harmonic transition-state theory on rev-vdW-DF2 run on CHCHCCHO* → CHCHCCO* + H* on Ir(100) (remark: this method missed its lab check on barriers) finished: log10 of the forward rate constant in s⁻¹ at 200 °C = 8.1, log10 of the forward rate constant in s⁻¹ at 300 °C = 9.2, log10 of the forward rate constant in s⁻¹ at 400 °C = 10.0, log10 of the reverse rate constant in s⁻¹ at 300 °C, per site at unit coverages = 7.6
harmonic transition-state theory on r²SCAN+rVV10//rev-vdW-DF2 run on reaction Ni(iPr-dad)2* → Ni(iPr-dad)* + iPr-dad* on Ni/Si-terminated NiSi(010) (axes b < a < c), iPr-dad: 1,4-diisopropyl-1,4-diazabutadiene (remark: the same calculation in rev-vdW-DF2 missed its lab check on barriers; the surface itself rearranges; the barrier may be far too high, as the path may not begin at the reactant's lowest pose; the saddle is mainly another motion than the bond's breaking) finished: log10 of the forward rate constant in s⁻¹ at 200 °C = 6.4, log10 of the forward rate constant in s⁻¹ at 300 °C = 7.7, log10 of the forward rate constant in s⁻¹ at 400 °C = 8.5, log10 of the reverse rate constant in s⁻¹ at 300 °C, per site at unit coverages = -18.4, log10 of the reactive sticking coefficient at 300 °C = 0.0